Calculated properties

At the DFT (r2SCAN) level, bulk ZnO (P63mc) in which gallium occupies 2.78% of the zinc positions (impurity density 1.2×10²¹ cm⁻³) (neutral dopants on a regular lattice, r2SCAN cell of the dopant-free crystal, SOC off) (remark: the same calculation in HSE06 missed its lab check) shows a calculated doping-induced band gap change between the host-like band edges of -0.065 eV.

According to HSE06 on r2SCAN geometries, Si:Al (Fd-3m, 3.12 at.% substitutional, N_Al = 1.5×10²¹ cm⁻³) (neutral dopants on a regular lattice, r2SCAN cell of the dopant-free crystal, SOC off) (remark: this method missed its lab check) has a calculated doping-induced band gap change between the host-like band edges of -0.128 eV.

According to LAK on r2SCAN geometries, InGaZnO4 (R3m) with Sn on 25% of the Ga sites (3.1×10²¹ cm⁻³) (crystal with Ga and Zn in separate layers, periodic array of neutral dopants, at the undoped r2SCAN lattice, no spin-orbit coupling) (remark: the same calculation in HSE06 missed its lab check) has a calculated doping-induced band gap change between the host-like band edges of -0.266 eV.

At the LAK on r2SCAN geometries level, Ga-site-doped GaAs (F-43m) with 6.9×10²⁰ Mg atoms per cm³ (3.12% of that sublattice) (neutral dopants on a regular lattice, r2SCAN cell of the dopant-free crystal, SOC off) (remark: the same calculation in HSE06 missed its lab check) shows a calculated doping-induced band gap change between the host-like band edges of 0.002 eV.

According to HSE06 on r2SCAN geometries, SiGe (F-43m) with Sb on 6.25% of the Si sites (1.5×10²¹ cm⁻³) (ordered alloy, periodic array of neutral dopants, at the undoped r2SCAN lattice, no spin-orbit coupling) (remark: this method missed its lab check) has a calculated doping-induced band gap change between the host-like band edges of -0.068 eV.

According to LAK on r2SCAN geometries, bulk ZnO (P63mc) in which hydrogen occupies 6.25% of the oxygen positions (impurity density 2.6×10²¹ cm⁻³) (neutral dopant in a 3m configuration, repeated periodically, cell clamped at the dopant-free r2SCAN lattice, SO coupling ignored) (remark: the same calculation in HSE06 missed its lab check; another form is close in energy, and other methods may prefer it) has a calculated doping-induced band gap change between the host-like band edges of 0.415 eV.

According to HSE06 on r2SCAN geometries, 3C-SiC (F-43m) with Sb on 6.25% of the C sites (3.0×10²¹ cm⁻³) (periodic array of neutral dopants, at the undoped r2SCAN lattice, no spin-orbit coupling) (remark: this method missed its lab check) has a calculated doping-induced band gap change between the host-like band edges of -0.974 eV.

At the LAK on r2SCAN geometries level, tetragonal SnO₂ (P42/mnm) with 2.08% of the O atoms replaced by Br (1.1×10²¹ cm⁻³) (periodic array of neutral dopants, at the undoped r2SCAN lattice, site symmetry m, no spin-orbit coupling) (remark: the same calculation in HSE06 missed its lab check; another form is close in energy, and other methods may prefer it) shows a calculated doping-induced band gap change between the host-like band edges of 0.025 eV.

According to TASK on r2SCAN geometries, Te-substituted GaN (P63mc, N-site dopant fraction 2.08%, dopant density 9.2×10²⁰ cm⁻³) (neutral dopants on a regular lattice, r2SCAN cell of the dopant-free crystal, SOC off) (remark: the same calculation in HSE06 missed its lab check) has a calculated doping-induced band gap change between the host-like band edges of -0.150 eV.

According to DFT (r2SCAN), Te-substituted 4H-SiC (P63mc, dopant concentration 3.8×10²⁰ cm⁻³, 0.781% of Si positions) (r2SCAN cell dimensions of the dopant-free crystal, periodic neutral dopants, h site 4-fold coordinated by C, local point group 3m, spin-orbit effects excluded) (remark: not checked against measurements; another form is close in energy, and other methods may prefer it; other states lie between the host-like edges) has a calculated doping-induced band gap change between the host-like band edges of 0.010 eV.

At the HSE06 on r2SCAN geometries level, Sb-substituted 4H-SiC (P63mc, 2.08% of C atoms replaced, dopant density 1.0×10²¹ cm⁻³) (r2SCAN cell dimensions of the dopant-free crystal, periodic neutral dopants, h site 4-fold coordinated by Si, local point group 3m, spin-orbit effects excluded) (remark: this method missed its lab check; another form is close in energy, and other methods may prefer it) shows a calculated doping-induced band gap change between the host-like band edges of -0.382 eV.

At the HSE06 on r2SCAN geometries level, bulk ZnO (P63mc) in which lutetium occupies 2.78% of the zinc positions (impurity density 1.2×10²¹ cm⁻³) (neutral dopants on a regular lattice, r2SCAN cell of the dopant-free crystal, SOC off) (remark: this method missed its lab check) shows a calculated doping-induced band gap change between the host-like band edges of -0.092 eV.

According to LAK on r2SCAN geometries, Zr-doped InGaZnO₄ (R3m, 11.1% of Zn sites substituted, 1.4×10²¹ cm⁻³) (layered Ga/Zn ordering, periodically repeated neutral impurities, r2SCAN lattice of the pure host crystal, spin-orbit coupling not included) (remark: the same calculation in HSE06 missed its lab check) has a calculated doping-induced band gap change between the host-like band edges of 0.176 eV.

According to LAK on r2SCAN geometries, β-Ga₂O₃ (space group C2/m) doped with 1.6×10²¹ cm⁻³ La (4.17% substitution on the Ga sublattice) (periodic neutral impurity centers of C1h symmetry, 6 O in the first coordination shell, pristine r2SCAN lattice vectors, non-SOC calculation) (remark: the same calculation in HSE06 missed its lab check; other states lie between the host-like edges) has a calculated doping-induced band gap change between the host-like band edges of 0.185 eV.

At the TASK on r2SCAN geometries level, Si:Sn (Fd-3m, 3.12 at.% substitutional, N_Sn = 1.5×10²¹ cm⁻³) (neutral dopants on a regular lattice, r2SCAN cell of the dopant-free crystal, SOC off) (remark: the same calculation in HSE06 missed its lab check) shows a calculated doping-induced band gap change between the host-like band edges of -0.071 eV.

According to HSE06 on r2SCAN geometries, β-Ga₂O₃ (space group C2/m) doped with 1.6×10²¹ cm⁻³ Mo (4.17% substitution on the Ga sublattice) (neutral impurity under periodic boundary conditions, site surrounded by 6 O, cell held at the undoped r2SCAN lattice, without spin-orbit coupling) (remark: not checked against measurements; other states lie between the host-like edges) has a calculated doping-induced band gap change between the host-like band edges of 0.160 eV and a calculated Eg between filled and empty bands (doped supercell, sampled k-points) of 1.544 eV.

At the TASK on r2SCAN geometries level, Ge (Fd-3m) with B on 1.85% of the Ge sites (8.1×10²⁰ cm⁻³) (periodic array of neutral dopants, at the undoped r2SCAN lattice, no spin-orbit coupling, conduction band edge taken at L) (remark: the same calculation in HSE06 missed its lab check; the band edge that is followed isn't the host's outermost in this method) shows a calculated doping-induced band gap change between the host-like band edges of -0.044 eV.

At the TASK on r2SCAN geometries level, W-doped InGaZnO₄ (R3m, 25% of Ga sites substituted, 3.1×10²¹ cm⁻³) (Ga/Zn layer-ordered crystal, periodic neutral dopants on Cs sites, pristine r2SCAN cell, no SOC) (remark: the same calculation in HSE06 missed its lab check; another form is close in energy, and other methods may prefer it; dopant states pin the Fermi level, so the carrier count is an estimate) shows a calculated doping-induced band gap change between the host-like band edges of -0.154 eV.

According to DFT (r2SCAN), Bi-substituted 4H-SiC (P63mc, 2.08% of Si atoms replaced, dopant density 1.0×10²¹ cm⁻³) (dopants: neutral and periodic, site: quasi-cubic, neighbors: 4 C, lattice: undoped r2SCAN, site symmetry: 3m, SOC: off) (remark: not checked against measurements; another form is close in energy, and other methods may prefer it; its carriers are neither clearly free nor bound) has a calculated doping-induced band gap change between the host-like band edges of -0.070 eV.

At the LAK on r2SCAN geometries level, Si-site-doped SiGe (F-43m) with 7.3×10²⁰ P atoms per cm³ (3.12% of that sublattice) (atomically ordered alloy, neutral dopants on a regular lattice, r2SCAN cell of the dopant-free crystal, SOC off) (remark: the same calculation in HSE06 missed its lab check) shows a calculated doping-induced band gap change between the host-like band edges of -0.008 eV.

At the DFT (r2SCAN) level, bulk ZnO (P63mc) in which sulfur occupies 6.25% of the oxygen positions (impurity density 2.6×10²¹ cm⁻³) (neutral dopants on a regular lattice, r2SCAN cell of the dopant-free crystal, SOC off) (remark: the same calculation in HSE06 missed its lab check) shows a calculated doping-induced band gap change between the host-like band edges of -0.139 eV.

According to TASK on r2SCAN geometries, GaAs:Se (F-43m, [Se] = 1.4×10²¹ cm⁻³, 6.25% of the As sublattice) (neutral dopants on a regular lattice, r2SCAN cell of the dopant-free crystal, SOC off) (remark: the same calculation in HSE06 missed its lab check) has a calculated doping-induced band gap change between the host-like band edges of -0.039 eV.

According to TASK on r2SCAN geometries, Sc-doped InGaZnO₄ (R3m, 25% of Ga sites substituted, 3.1×10²¹ cm⁻³) (layered Ga/Zn ordering, periodically repeated neutral impurities, r2SCAN lattice of the pure host crystal, spin-orbit coupling not included) (remark: the same calculation in HSE06 missed its lab check) has a calculated doping-induced band gap change between the host-like band edges of 0.270 eV.

At the LAK on r2SCAN geometries level, In-doped Ge (Fd-3m, 3.4×10²⁰ cm⁻³, 0.781 at.% substitutional In) (neutral dopants in a periodic supercell, undoped r2SCAN lattice parameters, without SOC, CBM taken at L) (remark: the same calculation in HSE06 missed its lab check) shows a calculated doping-induced band gap change between the host-like band edges of -0.062 eV.

At the HSE06 on r2SCAN geometries level, Sb-doped InGaZnO₄ (R3m, 11.1% of Zn sites substituted, 1.4×10²¹ cm⁻³) (layered Ga/Zn ordering, periodically repeated neutral impurities, r2SCAN lattice of the pure host crystal, spin-orbit coupling not included) (remark: this method missed its lab check) shows a calculated doping-induced band gap change between the host-like band edges of 0.485 eV.

At the TASK on r2SCAN geometries level, P-site-doped InP (F-43m) with 6.1×10²⁰ Si atoms per cm³ (3.12% of that sublattice) (without spin-orbit coupling, r2SCAN+rVV10 cell size and shape kept as before doping, periodically spaced neutral dopants) (remark: the same calculation in HSE06 missed its lab check) shows a calculated doping-induced band gap change between the host-like band edges of -0.074 eV.

According to HSE06 on r2SCAN geometries, β-Ga₂O₃ (space group C2/m) doped with 1.6×10²¹ cm⁻³ F (2.78% substitution on the O sublattice) (uncharged dopants in a regular array, each next to 3 gallium atoms (1 in tetrahedral positions), r2SCAN lattice as before doping, mirror-only site symmetry, SOC ignored) (remark: this method missed its lab check; another form is close in energy, and other methods may prefer it) has a calculated doping-induced band gap change between the host-like band edges of -0.240 eV.

According to TASK on r2SCAN geometries, 3C-SiC (F-43m) with N on 3.12% of the C sites (1.5×10²¹ cm⁻³) (periodic array of neutral dopants, at the undoped r2SCAN lattice, no spin-orbit coupling) (remark: the same calculation in HSE06 missed its lab check) has a calculated doping-induced band gap change between the host-like band edges of -0.012 eV.

At the TASK on r2SCAN geometries level, SnO₂ (tetragonal, P42/mnm) with 2.08% Mo occupancy of the Sn site (5.7×10²⁰ cm⁻³) (neutral dopants on a regular lattice, r2SCAN cell of the dopant-free crystal, SOC off) (remark: the same calculation in HSE06 missed its lab check; other states lie between the host-like edges) shows a calculated doping-induced band gap change between the host-like band edges of 0.070 eV.

According to DFT (r2SCAN), R3m-structured InGaZnO₄ with 7.7×10²⁰ Mg atoms per cubic centimeter in place of 6.25% of its Zn atoms (layered Ga/Zn ordering, periodically repeated neutral impurities, r2SCAN lattice of the pure host crystal, spin-orbit coupling not included) (remark: the same calculation in HSE06 missed its lab check) has a calculated doping-induced band gap change between the host-like band edges of 0.057 eV.

According to LAK on r2SCAN geometries, Ga-site-doped GaAs (F-43m) with 8.1×10²⁰ Cd atoms per cm³ (3.7% of that sublattice) (neutral dopants on a regular lattice, r2SCAN cell of the dopant-free crystal, SOC off) (remark: the same calculation in HSE06 missed its lab check) has a calculated doping-induced band gap change between the host-like band edges of -0.118 eV.

According to DFT (r2SCAN), In-site-doped InP (F-43m) with 6.1×10²⁰ C atoms per cm³ (3.12% of that sublattice) (periodic array of neutral dopants, at the undoped r2SCAN+rVV10 lattice, site symmetry 3m, no spin-orbit coupling) (remark: not checked against measurements; another form is close in energy, and other methods may prefer it; other states lie between the host-like edges) has a calculated doping-induced band gap change between the host-like band edges of -0.308 eV.